zinc-blende AlP, interstitial Cu atom, charge +1 by r2SCAN => distance from Cu to P (the 4 nearest P) 2.39 Å, stretching force constant between Cu and P (the 4 nearest P) 2.6 eV/Å², distance from Cu to Al (the 6 nearest Al) 2.80 Å, stretching force constant between Cu and Al (the 6 nearest Al) 0.9 eV/Å²